Simulation summary

Within PBE0-D3(BJ) on r2SCAN+rVV10 geometries, the reaction Si-N + H2S → Si-SH + H-N of one molecule with one Si-N bond in hydrogenated amorphous silicon carbonitride (SiCN:H) with 39% H (modelled as Si36N22C28H54) (mean over 3 typical bonds) (remark: barely checked against measurements; the glass is a bond-switching model; probably about 0.2 eV too low, to judge by coupled cluster on molecules; many such bonds gave no path; at some sites the attacked bond doesn't fully break) is found to have an E_a (from the molecule's lowest state next to the bond) of 1.70 eV.
Within ωB97M-V/SMD//B3LYP-D4, the third intermediate in the aqueous cleavage of the Si-O bond of Si(OH)F2-OSiH3 (a cluster model of SiO2) by water (helped by H3PO4) (3 further explicit waters, etchant at 1 mol/L, associative path; at this point: adduct) is found to have a Si–O(leaving group) Wiberg bond index of 0.38, an IAO net charge q(Si) of the central atom of 1.98 e and an intrinsic atomic orbital (IAO) charge of the departing oxygen of -0.85 e.
Within r2SCAN+rVV10, a free-standing (201) film of 12 cation layers cut from antipolar orthorhombic (Pbca) HfO2 (indexed on a 10.0 × 5.2 × 5.0 Å cell, bare) (remark: this method missed its lab check) is found to have a percent change in the distance between cation planes 1 and 2 with respect to the bulk (counting inward from each surface and averaging the two) of -5.6 %, a percent change in the distance between cation planes 2 and 3 with respect to the bulk (counting inward from each surface and averaging the two) of -0.3 %, a percent change in the distance between cation planes 3 and 4 with respect to the bulk (counting inward from each surface and averaging the two) of 0.8 %, a percent change in the distance between cation planes 4 and 5 with respect to the bulk (counting inward from each surface and averaging the two) of -0.6 %, a percent change in the distance between cation planes 5 and 6 with respect to the bulk (counting inward from each surface and averaging the two) of -0.1 % and a percent change in the distance between cation planes 6 and 7 with respect to the bulk (counting inward from each surface and averaging the two) of 0.1 %.
Ir(211) with adsorbed CHCHCHCHC(CH)O was studied in r2SCAN+rVV10//rev-vdW-DF2 (remark: the same calculation in rev-vdW-DF2 missed its lab check), where its E_f [CH4(g)/H2O(g)/H2(g) reference] equals 5.09 eV.